Simulation summary

Bi9 O26 Si6 (P1) by r2SCAN → magnetization M 0.02 μB/atom
Cl9 Cu1 Pb2 Rb3 (P-3m1) by r²SCAN+rVV10 → magnetization M 0.00 μB/atom
Ag1 Cl6 Cs2 Fe1 (Fm-3m) by r²SCAN+U+rVV10 → magnetization M 0.00 μB/atom
F5 Fe1 Mg1 (P2_1/c) by r²SCAN+U → magnetization M 0.00 μB/atom
Mn1 Pd1 Rh1 Se4 (Cm) by r2SCAN → magnetization M 0.00 μB/atom
Li2Cu2TeO6 (C2/m) by r²SCAN+U → magnetization M 0.00 μB/atom
Ca1 Mn2 O4 (I4_1/a) by r²SCAN+U → magnetization M 1.14 μB/atom
Na4 O10 Pa3 (I4/mmm) by r2SCAN → magnetization M 0.00 μB/atom
Ca2LuWO6 (C2/m) by r²SCAN+U → magnetization M 0.00 μB/atom
As1 Sn1 V6 (Pm-3) by r2SCAN → magnetization M 0.00 μB/atom
O6 Os1 Rh1 Sr1 (P312) by r2SCAN → magnetization M 0.00 μB/atom
Cl8 Na2 Sc3 (Cm) by r2SCAN → magnetization M 0.00 μB/atom
Ba2 Cs2 Np1 O6 (C2/m) by r2SCAN → magnetization M 0.09 μB/atom
Rb1 Rh1 S3 U1 (Cmcm) by r2SCAN → magnetization M 0.00 μB/atom
Cu4O(AsO4)2 (Pnma) by r²SCAN+U → magnetization M 0.00 μB/atom
V3MnFe (C2/m) by r2SCAN → magnetization M 0.12 μB/atom
Li1 S4 Ti1 U1 (Imma) by r2SCAN → magnetization M 0.43 μB/atom
Co2 Mg1 O8 P2 (C2/c) by r²SCAN+U → magnetization M 0.23 μB/atom
Ca1 K4 Np3 O12 (Im-3m) by r²SCAN+U → magnetization M 0.00 μB/atom
Li2 Pa1 Se6 Y2 (C2/m) by r²SCAN+rVV10 → magnetization M 0.09 μB/atom
Co1 Na3 O2 (P4_2/mnm) by r2SCAN → magnetization M 0.00 μB/atom
Co1 H2 Sb1 U1 (P6_3/mmc) by r2SCAN → magnetization M 0.00 μB/atom
Ag1 Cl6 Cs1 Mn1 (P312) by r²SCAN+U+rVV10 → magnetization M 0.33 μB/atom
La2 Np1 Se6 Tl3 (C2/m) by r²SCAN+rVV10 → magnetization M 0.00 μB/atom
Ce4 Cl3 N1 S3 (Cmc2_1) by r2SCAN → magnetization M 0.18 μB/atom
Ba2 I6 Mn1 (P2_1/c) by r²SCAN+U+rVV10 → magnetization M 0.00 μB/atom
Cr2 V3 (I4/mmm) by r2SCAN → magnetization M 0.18 μB/atom
MnRh4CuAl2 (P4/mmm) by r2SCAN → magnetization M 0.00 μB/atom
La1 Sn1 (Cmmm) by r2SCAN → magnetization M 0.00 μB/atom
Br2 Mn2 O3 Te1 (P2_1/m) by r²SCAN+U+rVV10 → magnetization M 0.00 μB/atom
Mn9Au31 (P4/m) by r2SCAN → magnetization M 0.00 μB/atom
Co1 Ge1 Ni1 Ti1 (I-4m2) by r2SCAN → magnetization M 0.31 μB/atom